| Formula | Symmetry | Case | Functional | Remark | Result | measured |
|---|---|---|---|---|---|---|
| Ca3Cu8O11 | P2/m | - | r2SCAN+U+rVV10 | - | modulus of elasticity in shear 50 GPa; Young's modulus 131 GPa | - |
| MgAlGeN3 | R3m | - | DFT-r2SCAN | - | theoretical density 4.04 g cm⁻³; energy relative to competing phases 199 meV/atom; E_coh per atom 4.76 eV per atom | - |
| RhAu3Sb2 | P21/c | - | r2SCAN+rVV10 | - | cell volume per atom 19.8 A^3/atom | - |
| Ca8La4Ni3Ti6N18 | I4/mmm | - | PBEsol+DMFT at 600 K with a fixed double counting | - | magnetic-ion character at the poorer band edge in DMFT, set to 0 if gapless or if a wide band determines the gap 0.00 % | - |
| Sc2Ni3Si (10-11) surface | P63/mmc | spin polarization neglected | DFT-r2SCAN | - | work function Φ 3.30 eV | - |
| GeSb2Po2Te2 | R-3m | - | r2SCAN+rVV10 | - | cell volume per atom 31.8 A^3/atom | - |
| SrMg5Ge3 | P63/mmc | - | DFT-r2SCAN | - | cell volume per atom 25.6 A^3/atom | - |
| Pb2TiO3 | Pm | - | r2SCAN+U+rVV10 | - | E_form -2.02 eV per atom | - |
| Ir2AsO5 | Immm | - | r2SCAN+rVV10 | the magnetic order is undecided | net spin moment 0.03 Bohr magnetons per atom | - |
| YGa3O6 | P42/nmc | - | DFT-r2SCAN | - | cell volume per atom 10.3 A^3/atom | - |
| Ga2GeO5 | R-3m | - | DFT-r2SCAN | - | theoretical density 4.92 g cm⁻³; energy relative to competing phases 199 meV/atom; E_coh per atom 4.76 eV per atom | Ga2GeO5 (Pnnm): density = 4.98 g/cm³ |
| S6O18 | R-3 | - | GW (G0W0@r2SCAN) | - | calculated energy band gap 9.74 eV | - |
| ZnNiSb2O5 | P1 | - | r2SCAN+U+rVV10 | - | E_form -1.43 eV per atom | - |
| CrTeI | I41md | - | r2SCAN+rVV10 | - | E(lowest collinear) − E(spin spiral) 0.0 meV per magnetic atom; twist rate of the spin spiral 0 ° per nm; angle away from parallel or antiparallel alignment for the spiral's nearest rotating spins 0.00 °; fraction of the spin-twist energy cost canceled by competing exchange interactions 55 % | - |
| Ga2MoO6 | P42/mnm | - | DFT-r2SCAN | - | theoretical density 5.93 g cm⁻³; energy relative to competing phases 72 meV/atom; E_coh per atom 5.16 eV per atom | - |
| AlBN2 | P21 | - | DFT-r2SCAN | - | cell volume per atom 9.0 A^3/atom | - |